When RuAsTe (P2₁/c, monoclinic) is calculated with r2SCAN, the quadrupole coupling size (As) is 157 MHz, the highest NQR line (As) is 79.4 MHz, the field gradient Vzz (Te) is -18.1 ×10²¹ V/m² and the field gradient's asymmetry (Te) is 0.14. We ran r2SCAN on BaCa₂Cu (Cmcm, orthorhombic) and found that its quadrupole coupling size (Ca) is 0.959 MHz, its highest NQR line (Ca) is 0.200 MHz, its field gradient Vzz (Cu) is -2.62 ×10²¹ V/m², its field gradient's asymmetry (Cu) is 0.82, its quadrupole coupling size (Cu) is 13.9 MHz and its highest NQR line (Cu) is 7.70 MHz.